Calculated properties

RhPtGe [F-43m], neutral Pt-on-Rh antisite, 24-atom cell, from the pure elements
functional: DFT (PBEsol)
defect formation energy: 0.04 eV

Ti-Ta-W compound TiTaW2 [Imm2, orthorhombic]
functional: hybrid DFT (HSE06)
remark: doubtful: it includes the strain energy of another functional's geometry
energy of formation: -0.04 eV per atom

Cs-K-Zn-Sn compound CsKZnSn [Ama2, orthorhombic]
functional: DFT (PBEsol)
remark: without LO-TO splitting
top optical phonon: 232 cm⁻¹

tungsten nickel nitride (W3Ni2N) [P4132, cubic], oxygen-for-nitrogen substitution (O_N), site fraction 1/4
functional: DFT (PBEsol)
density of states within about 0.4 eV of the Fermi level: 0.527 states/eV per atom

magnesium titanium carbide (MgTi3C) [Pm-3m, cubic], silver-for-magnesium substitution (Ag_Mg), site fraction 1/7
functional: DFT (r2SCAN)
density of states within about 0.4 eV of the Fermi level: 0.582 states/eV per atom

Heusler ScCu2Ga [Fm-3m, cubic], lutetium-for-scandium substitution (Lu_Sc), site fraction 1/8
functional: MACE-MPA-0 (machine-learned potential)
substitution energy: 0.12 eV

SiGeC2 [Cm, monoclinic]
functional: PET-OMat-S (machine-learned potential)
energy of mixing from SiC and GeC in the P63mc structure: 6.907 meV/atom

Ca-Pt-Ga compound CaPt3Ga2 [P6/mmm, hexagonal]
functional: SevenNet-0 (machine-learned potential)
volume: 18.4 Å³ per atom